Computed values

Within PBEsol, Mn3Ni2Be20Al5 in C2 is found to have an incompressibility of 151 GPa.

NbVO5 in P42/m was studied in r2SCAN, where its incompressibility equals 48 GPa.

Within r2SCAN+rVV10, BaSi6N8 in Imm2 is found to have an incompressibility of 174 GPa.

Within r2SCAN+rVV10, Sc2Ge2TeF13 in P-1 is found to have an incompressibility of 35 GPa.